DFT results

- Fe$_5$Ga (space group C2/m), uniaxial strain ε = +2.4% along [010]: PBEsol volume per atom 11.5 Å³ per atom
- epsilon-FeSi-type nickel monosilicide, uniaxial strain ε = -2.4% along [111]: PBEsol DOS within ~0.2 eV of E$_F$ 0.328 states/eV per atom, strain-induced change in total energy 4.182 meV atom⁻¹, uniaxial normal stress (compression negative) -4.635 GPa
- BAl$_2$N$_3$ (space group Cc), (100) in-plane biaxial strain of +2%: r²SCAN+D4 average high-frequency dielectric constant 4.534, static refractive index n(0) averaged over directions 2.129
- La$_2$YTl$_3$Se$_6$ (space group C2/m): r²SCAN+rVV10+SOC (remark: doubtful: it includes the strain energy of another functional's geometry) energy of mixing ΔE$_{mix}$ (reference states: LaTlSe$_2$ and YTlSe$_2$, both in space group R$\bar{3}$m) 4.556 meV atom⁻¹